DFT results

Cu3Au-type NbIr3, +3% uniaxial strain along [111] / SCAN / density of states within about 0.2 eV of the Fermi level 0.346 states/eV per atom / mean Fermi velocity 6.389 10⁵ m/s / energy relative to the unstrained cell 25.67 meV/atom / uniaxial stress, positive in tension 18.71 GPa
Ni4AgSb (space group C2/m) / r2SCAN+rVV10 / density of states within about 0.2 eV of the Fermi level 0.795 states/eV per atom
chromium diarsenide (space group C2/m) / GGA-PBEsol / density of states within about 0.2 eV of the Fermi level 0.449 states/eV per atom
ZrCo2P2 (space group P-3m1) / DFT-LDA / density of states within about 0.2 eV of the Fermi level 0.845 states/eV per atom
ZrTiAs (space group I4/mmm), at 10 GPa / DFT-LDA / density of states within about 0.2 eV of the Fermi level 0.525 states/eV per atom
MoSi2-type Au2Al (space group I4/mmm), +3% biaxial strain in the (110) plane, other dimensions held / mBEEF / density of states within about 0.2 eV of the Fermi level 0.230 states/eV per atom / mean Fermi velocity 12.07 10⁵ m/s / energy relative to the unstrained cell 28.12 meV/atom / mean in-plane stress, positive in tension 8.560 GPa
Ge5Sn3 (space group R3m) / HISS / density of states within about 0.2 eV of the Fermi level 0.025 states/eV per atom
VZrCN (space group I41md) / GGA-PBEsol / density of states within about 0.2 eV of the Fermi level 0.594 states/eV per atom / shear modulus (Hill average) 151.6 GPa / Young's modulus (Hill average) 382.0 GPa / elastic constant C11 563.5 GPa / elastic constant C12 123.6 GPa / elastic constant C13 123.3 GPa
BaSr2Cd (space group I4/mmm) / optB86b-vdW / density of states within about 0.2 eV of the Fermi level 1.006 states/eV per atom
Al3Ni2 (space group Immm), +2% biaxial strain in the (100) plane, other dimensions held / optB88-vdW / density of states within about 0.2 eV of the Fermi level 0.438 states/eV per atom
ZrNiCuSi2 (space group I-4m2) / HISS / density of states within about 0.2 eV of the Fermi level 0.179 states/eV per atom
Pd3Au (space group I4/mmm) / HSE / density of states within about 0.2 eV of the Fermi level 0.913 states/eV per atom / mean Fermi velocity 4.024 10⁵ m/s